HSE06 + spin-orbit coupling gives In0.0625Ga0.9375P/In0.125Al0.8125Ga0.0625P on AlAs0.25P0.75(001) an E$_{c}$(In$_{0.125}$Al$_{0.8125}$Ga$_{0.0625}$P) - E$_{c}$(In$_{0.0625}$Ga$_{0.9375}$P) of -0.359 eV, an E$_{v}$(In$_{0.0625}$Ga$_{0.9375}$P) - E$_{v}$(In$_{0.125}$Al$_{0.8125}$Ga$_{0.0625}$P) of 0.494 eV, a calculated band gap of In$_{0.0625}$Ga$_{0.9375}$P of 2.074 eV and a calculated band gap of In$_{0.125}$Al$_{0.8125}$Ga$_{0.0625}$P of 2.208 eV.